ordered Si1.5Ge0.5C (Cm, no. 8) by r²SCAN => min. internuclear distance 1.572 Å
LuYO4 (Cm, no. 8) by HSE06 => min. internuclear distance 1.444 Å
ZnSnAsSb (Cc) by HSE06 => min. internuclear distance 2.487 Å
Fe4Pt3Pd2 (C2/m, no. 12) by r²SCAN => min. internuclear distance 2.589 Å
Sr2AlGeAs (P21/m) by HSE06 => min. internuclear distance 2.367 Å
MnPt6Ni5 (P2/m, no. 10) by PBEsol => min. internuclear distance 2.597 Å
ordered Rb0.2Na0.8I (C2/m, no. 12) by HSE06 => min. internuclear distance 3.192 Å
Ba3Pd2Zn4 (C2/m) by r²SCAN => min. internuclear distance 2.580 Å
Ba2V2O7 (C2/m, no. 12) by HSE06 => min. internuclear distance 1.668 Å
Mg2TaN3 (C2/m) by r²SCAN => min. internuclear distance 2.091 Å
Sr2Ag2ZrS5 (C2/m) by HSE06 => min. internuclear distance 2.504 Å
Sc6PAs5 (C2/m, no. 12) by r²SCAN => min. internuclear distance 2.688 Å